Simulation summary

Crystal  Case  Functional  Remark  Result
C54 TiSi2(001) / 4 atomic planes of hcp Ti(0001) / bcc Mo(110) junction  listed from the bottom up, matched at 7:19:21 surface cells, strained by up to 2.9%, each crystal's close-packed rows turned from the last one's by 11° then 0°, with a the shortest axis and c the longest  DFT-r2SCAN  this method missed its lab check; an idealized interface; a lower structure may exist  work of adhesion (between the lower TiSi2 and the Ti) 3.78 J/m²; work of adhesion (between the Ti and the upper Mo) 4.74 J/m²
fcc Cu(111) / bcc Mo(110) junction  listed from the bottom up, matched at 10:8 surface cells, strained by up to 0.9%, each crystal's close-packed rows turned from the last one's by 6°  RPBE  the same calculation in r2SCAN missed its lab check; an idealized interface  work of adhesion (between the lower Cu and the upper Mo) 2.85 J/m²
C54 TiSi2(001) / 4 atomic planes of rock-salt TiN(001) / C54 TiSi2(001) junction  listed from the bottom up, matched at 5:12:5 surface cells, strained by up to 3.9%, each crystal's close-packed rows turned from the last one's by 15° then 15°, with a the shortest axis and c the longest  RPBE  the same calculation in r2SCAN missed its lab check; an idealized interface  work of adhesion (between the TiN and the upper TiSi2) 1.09 J/m²
metal stack of fcc Cu(111), 2 atomic planes of hexagonal close-packed Ti(0001), and fcc Cu(111)  listed from the bottom up, matched at 4:3:4 surface cells, strained by up to 0.4%, each crystal's close-packed rows turned from the last one's by 30° then 30°, the two leads twinned  DFT-PBEsol  the same calculation in r2SCAN missed its lab check; an idealized interface; a lower structure may exist  work of adhesion (between the Ti and the upper Cu) 3.60 J/m²
bcc-W(110)/7-monolayer bcc-Mo(110)/bcc-W(110) stack  listed from the bottom up, strained by up to 0.4%, close-packed rows parallel  DFT-PBEsol  the same calculation in r2SCAN missed its lab check; an idealized interface  work of adhesion (between the Mo and the upper W) 6.74 J/m²
interface between hcp Ti(0001) and hcp Ru(0001)  listed from the bottom up, matched at 13:16 surface cells, strained by up to 1.1%, each crystal's close-packed rows turned from the last one's by 14°  DFT-r2SCAN  this method missed its lab check; an idealized interface  work of adhesion (between the lower Ti and the upper Ru) 5.00 J/m²
coherent interface of Cu(111) with two sheets of h-BN  matched at 1:1 surface cells, rotated by 0°, BN strained by 0.7% and 0.7%  DFT-r2SCAN  this method missed its lab check; an idealized interface  work of adhesion 0.15 J/m²
metal stack of fcc Rh(111), 4 atomic planes of hexagonal close-packed Ru(0001), and fcc Rh(111)  listed from the bottom up, strained by up to 0.4%, close-packed rows parallel, the two leads twinned  RPBE  the same calculation in r2SCAN missed its lab check; an idealized interface  work of adhesion (between the Ru and the upper Rh) 4.25 J/m²
the C54 TiSi2(001) / 7 atomic planes of N-terminated rock-salt TaN(111) / C54 TiSi2(001) junction  listed from the bottom up, matched at 3:7:3 surface cells, strained by up to 0.4%, each crystal's close-packed rows turned from the last one's by 18° then 18°, with a the shortest axis and c the longest  DFT-r2SCAN  this method missed its lab check; an idealized interface; it has moments that may be an artifact  work of adhesion (between the TaN and the upper TiSi2) 1.36 J/m²
FCC Rh (111) / C2/m CuAl (010) heterostructure  listed from the bottom up, matched at 11:1 surface cells, strained by up to 2.4%, each crystal's close-packed rows turned from the last one's by 5°  DFT-r2SCAN  this method missed its lab check; an idealized interface; it has moments that may be an artifact; a lower structure may exist  work of adhesion (between the lower Rh and the upper CuAl) 4.19 J/m²
Al-terminated θ-CuAl2(110) / 6 atomic planes of rock-salt TiN(001) / Al-terminated θ-CuAl2(110) junction  listed from the bottom up, matched at 5:12:5 surface cells, strained by up to 2.8%, each crystal's close-packed rows turned from the last one's by 16° then 16°  DFT-PBEsol  the same calculation in r2SCAN missed its lab check; an idealized interface; a lower structure may exist  work of adhesion (between the TiN and the upper CuAl2) 1.30 J/m²
the N-terminated rock-salt TaN(111) / hcp Ru(0001) junction  listed from the bottom up, matched at 3:4 surface cells, strained by up to 0.2%, each crystal's close-packed rows turned from the last one's by 30°  DFT-PBEsol  the same calculation in r2SCAN missed its lab check; an idealized interface  work of adhesion (between the lower TaN and the upper Ru) 2.12 J/m²
bcc molybdenum (110) junction with a 7-atomic-plane N-terminated rock-salt TiN(111) liner  listed from the bottom up, matched at 10:9:10 surface cells, strained by up to 0.9%, close-packed rows parallel  DFT-r2SCAN  this method missed its lab check; an idealized interface  work of adhesion (between the TiN and the upper Mo) 4.63 J/m²
fcc-Ir(111)/bcc-Ta(110) (7 ML)/fcc-Ir(111) junction  listed from the bottom up, matched at 6:5:6 surface cells, strained by up to 0.9%, each crystal's close-packed rows turned from the last one's by 19° then 19°, the two leads twinned  DFT-PBEsol  the same calculation in r2SCAN missed its lab check; an idealized interface  work of adhesion (between the Ta and the upper Ir) 5.75 J/m²
fcc Rh(111) / Al-terminated θ-CuAl2(110) junction  listed from the bottom up, matched at 3:1 surface cells, strained by up to 2.6%, close-packed rows parallel  DFT-r2SCAN  this method missed its lab check; an idealized interface; it has moments that may be an artifact  work of adhesion (between the lower Rh and the upper CuAl2) 3.80 J/m²
fcc Cu(111) / Pnma Rh2Si(010) junction  listed from the bottom up, matched at 14:2 surface cells, strained by up to 2.7%, close-packed rows parallel  DFT-PBEsol  the same calculation in r2SCAN missed its lab check; an idealized interface  work of adhesion (between the lower Cu and the upper Rh2Si) 3.15 J/m²